Simulation summary

According to DFT (r2SCAN), CuBi$_2$GeO$_6$ (space group C2/c, #15) has a ΔH$_f$ of -1.28 eV atom⁻¹.

According to DFT (PBE), V$_6$Ta$_2$Hf (space group Imma, #74) has a ΔH$_f$ of -0.06 eV atom⁻¹.

According to r2SCAN+rVV10, ZnCdBa$_4$P$_4$ (space group Cm, #8) has a ΔH$_f$ of -1.08 eV atom⁻¹.

According to DFT (r2SCAN), La$_2$OSe$_2$ (space group P$\bar{3}$m1, #164) has a ΔH$_f$ of -2.27 eV atom⁻¹.